Calculated properties

Task: estimate the MACE-MPA-0 (machine-learned potential) result for La3N2S (space group P-3m1, No. 164) (remark: without LO-TO splitting).
Answer: highest-frequency Γ mode without LO–TO splitting 310 1/cm

Q: What does r2SCAN meta-GGA give for Sc2PbTiO6 (space group R3) (+2.4% biaxial strain in the (0001) plane)?
A: The static relative permittivity is 35.9.

Q: What does DFT (PBEsol) give for Cd2OTe (space group I-42d, No. 122) (biaxially strained by +1.5% in the (001) plane) (remark: without LO-TO splitting)?
A: The highest-frequency Γ mode without LO–TO splitting is 400 1/cm.

Q: What does HSE06 hybrid DFT give for Ga2In2N3Sb (space group Amm2, No. 38)?
A: The volume is 17.4 Å³/atom.

Task: estimate the r²SCAN+SOC result for In2Al2SbAs3 (space group Cm).
Answer: E_f -0.43 eV/atom

Q: What does DFT (PBEsol) give for Pd3Ag2AuO6 (space group P2/m)?
A: The lowest optical phonon frequency at Γ (imaginary shown as negative) is 80.61 1/cm.

Q: What does PET-OMat-S (machine-learned potential) give for InAu5P (space group P4/mmm, No. 123)?
A: The volume is 18.9 Å³/atom.

Q: What does DFT (PBEsol) give for HfZr4TiN6 (space group P4mm)?
A: The room-temperature resistivity is 20.6 μΩ·cm.

Task: estimate the DFT-LDA result for Zr2CuN (space group R-3m, No. 166).
Answer: volume 14.7 Å³/atom

Q: What does DFT (PBEsol) give for AuRb2CsC4N4 (space group Cc, No. 9) (remark: doubtful: the cell isn't fully relaxed)?
A: The E_f is -0.14 eV/atom.

Task: estimate the SevenNet-0 (machine-learned potential) result for Ni3IrSc2 (space group R-3m, No. 166).
Answer: E_f -0.65 eV/atom

Task: estimate the DFT (PBEsol) result for SrSbO2Cl (space group Cmcm).
Answer: volume 18.3 Å³/atom

Task: estimate the PBE0 result for As2Se2IBr (space group Pm).
Answer: theoretical band gap Eg 2.27 eV

Q: What does DFT (PBEsol) give for AgBGeO4 (space group I-4, No. 82)?
A: The conduction-band effective mass is 0.39 m_0.

Q: What does r²SCAN+D3(BJ) give for RbScF2Br2 (space group P4/mmm)?
A: The ω_max(Γ) of the simulation cell is 564.5 1/cm.

Task: estimate the MACE-MPA-0 (machine-learned potential) result for BaRhGa (space group P4/nmm) (remark: doubtful: it relaxed to a cell whose proportions differ from the given one's by over 8%).
Answer: volume 29.3 Å³/atom

Task: estimate the HSE06 hybrid DFT result for Sb5AlN3P3 (space group P3m1, No. 156).
Answer: theoretical band gap Eg 0.50 eV

Q: What does DFT (PBEsol) give for Al2InNAs2 (space group P3m1, No. 156) (biaxially strained by -1% in the (0001) plane)?
A: The strain energy is 2.249 meV/atom and the ⟨σ∥⟩ (tension positive) is -1.768 GPa.

Task: estimate the DFT-LDA result for AgPt2V (space group P4/mmm, No. 123).
Answer: volume 14.4 Å³/atom

Q: What does HSE06 hybrid DFT give for ordered Hg0.25Zn0.75Se0.25Te0.75 (space group R3m, No. 160) (P = 1 GPa)?
A: The theoretical lowest direct bandgap is 0.746 eV.

Q: What does SevenNet-0 (machine-learned potential) give for La2N (space group P4/mmm, No. 123) (remark: without LO-TO splitting)?
A: The highest-frequency Γ mode without LO–TO splitting is 149 1/cm.

Task: estimate the HSE12s result for ZrPdAgSn (space group F-43m).
Answer: lowest optical phonon frequency at Γ (imaginary shown as negative) 97.00 1/cm

Task: estimate the PET-OMat-S (machine-learned potential) result for ordered Mg0.2Zn0.8Se0.6Te0.4 (space group R3m, No. 160) (ε_biax = +2% in the (0001) plane, all other strains zero).
Answer: strain energy 6.822 meV/atom and ⟨σ∥⟩ (tension positive) 1.945 GPa

Q: What does rMS-RPBEl give for PbNaSeI (space group R3m, No. 160)?
A: The harmonic mean of the directional hole effective masses is 0.974 m_0.

Task: estimate the MS1 result for CuMoTiHf (space group F-43m, No. 216).
Answer: volume 16.0 Å³/atom

Q: What does PET-MAD-S 1.6 (machine-learned potential) give for ordered Sr0.5Ca0.5Ag (space group Fm-3m, No. 225)?
A: The E_f is -0.25 eV/atom.

Q: What does DFT-LDA give for ZnCuAgSiTe2Se2 (space group P1, No. 1)?
A: The volume is 24.2 Å³/atom.

Task: estimate the r2SCAN meta-GGA result for AgCo2Zr2 (space group Immm, No. 71).
Answer: lowest optical phonon frequency at Γ (imaginary shown as negative) 109.1 1/cm

Task: estimate the N12 result for Au (space group Fm-3m) (+1.5% biaxial strain in the (111) plane).
Answer: theoretical band gap Eg 0.00 eV
Experiment gives unstrained Au (Fm-3m) a band gap of 0 eV (a metal, no gap).

Q: What does DFT (PBEsol) give for WLu3Y3O12 (space group R3, No. 146) (remark: doubtful)?
A: The conduction-band effective mass is 4.55 m_0.

Q: What does bond-order (force field) give for ordered Cd0.75Zn0.25Te (space group Amm2, No. 38) (-3% strain applied along the [100] axis)?
A: The volume is 31.9 Å³/atom.

Q: What does DFT (PBEsol) give for NaNO3 (space group R32, No. 155)?
A: The lattice constant a is 5.064 Å, the c is 8.718 Å, the theoretical density is 2.187 g cm⁻³ and the ⟨dNN⟩ is 1.491 Å.
Experiment gives NaNO3 (soda niter, R-3c) a density of 2.2606 g/cm³ (X-ray).